Calculated properties

6-cation-layer rutile (P42/mnm) TiO$_2$(110) slab in vacuum, 2×1 cell, bare, 1 Hf_Ti per 38 Å² cell, dopants in the outermost cation layer
functional: one-shot HSE06 on r²SCAN+rVV10 orbitals and geometries
remark: the same calculation in r2SCAN+rVV10 missed its lab check
segregation energy from the film's middle (negative if favorable): 0.099 eV per Hf

free-standing (101) slab of tetragonal (P42/nmc) ZrO$_2$ with 6 cation layers, hkl with respect to a = 3.6 Å, b = 3.6 Å, c = 5.2 Å, bare surfaces, 1 Hf on Zr sites per 45 Å² supercell, dopants in the first cation layer
functional: PBEsol on r²SCAN+rVV10 geometries
remark: the same calculation in r2SCAN+rVV10 missed its lab check
segregation energy from the film's middle (negative if favorable): 0.078 eV per Hf